Calculated properties

At the DFT-r2SCAN level, the F_O defect in amorphous In₂O₃ (charge state +1, F⁻ ion bound to In (2.11 Å), In (2.15 Å) and In (2.27 Å)) (remark: a learned potential made the glass) shows a highest harmonic wavenumber of the defect's atoms, with the host held of 479 cm-1 and a Bader charge of that F of -0.80 e.
At the r2SCAN with semicore states level, an O atom (bonded to 2 In and 1 Zn at 2.00 to 2.20 Å) in amorphous oxide with a metal composition of In:Ga:Zn = 5:1:3 (melt-quench model no. 6, without defects) (remark: such values missed their lab check; a learned potential made the glass) shows a quadrupole coupling C_Q of ¹⁷O of 3.02 MHz.
At the DFT-HSE06 level, a C atom occupying an O lattice site complexed with a W atom occupying a Hf lattice site in monoclinic hafnia (charge -1, spin 1/2, on the O site with 4 Hf at a mean 2.20 Å, about C1 symmetry, nucleus: Hf with 7 O at 2.04 to 2.27 Å, 3.43 Å from the atom with the most spin) (remark: hardly checked against measurements for such a metal; the isotropic part lacks core polarization) shows an isotropic ¹⁷⁷Hf hyperfine coupling a of 16.8 MHz and an axial ¹⁷⁷Hf hyperfine coupling b (A∥ = a + 2b) of -0.42 MHz.
At the DFT-r2SCAN level, interstitial O in amorphous In-Zn oxide (In:Zn = 5:1) (at a site where it rests at charge 0 as a peroxide ion, with O bonded to In at 2.26 Å, In at 2.33 Å, and O bonded to Zn at 2.06 Å, In at 2.29 Å, In at 2.36 Å) (remark: a learned potential made the glass; not checked against measurements, and a related check on crystals missed; one site in one model; includes a lasting rearrangement of the glass) shows a transition level above valence band (0/-2) of 0.32 eV.
According to rev-vdW-DF2, a NbF₅ adsorbate on Si-terminated NbSi₂(10-12) bearing 7.8 Cl atoms nm⁻² (A = 1.53 nm²) (remark: the surface itself rearranges; the layer rearranges into a lower form than its reference; the layer has a lower arrangement that the search missed) has a longest Nb-F bond length within the adsorbate of 1.90 Å.
At the rev-vdW-DF2 level, Ru(Me-amd)2(CO)2 adsorbed on Ru/Si-terminated CsCl-type RuSi(110) (Me-amd: N,N'-dimethylacetamidinate) shows a zero-point energy change on adsorption of 0.06 eV, a net Bader charge on the adsorbate of -0.21 e and a work function change on adsorption (one adsorbate per 1.7 nm²) of -1.43 eV.
According to PW6B95-D3(BJ)//ωB97X-D3(BJ), the reactant complex of the gas-phase protolysis Cu(dmap)2 + CH3CH(CH3)OH → Cu(CH3CH(CH3)O)(dmap) + Hdmap (doublet; Hdmap: 1-dimethylamino-2-propanol, dmap: 1-dimethylamino-2-propoxide) (remark: not checked against measurements) has an enthalpy at 298 K relative to the separated reactants of -48.9 kJ/mol.
According to rev-vdW-DF2, the reaction SiH3CH3* → CH3* + SiH3* on Si-terminated TaSi2(10-12) precovered with 7.9 CH3O per nm² (1.53 nm² cell) (remark: this method missed its lab check on clean surfaces' barriers; the layer has a lower arrangement that the search missed; the barrier may be too high, as the path starts above the reactants' lowest state; the surface itself rearranges; counts from the reactant's rearranged layer; the top may be too high, as its layer is in a higher form than the reactant's; the search may have missed a lower arrangement of the layer; may include a further rebuilding of the surface; the clean surface's value is doubtful; it binds differently on the clean surface) has an energy of the transition state less that on the clean surface, both relative to the gas of 3.02 eV.